First-principles data

neutral In–P bond hydrolysis in In(OH)₂(H₂O)–PH₂ (InP cluster model) in water, 6 further explicit waters, in pure water, hydrolysis; LC-ωPBE-D3(BJ)/SMD//B3LYP-D4 (remark: this method missed its lab check; the change with temperature is unreliable; the metal has fewer neighbors than in many solids, so may react far more easily than its film; the metal may hold too few waters; ωB97M-V's barriers on metals are below measured ones); per-bond log10 TST rate (rate in s⁻¹) in water alone at T = 80 °C: 2.1; per-bond log10 TST rate (rate in s⁻¹) in water alone at T = 160 °C: 3.0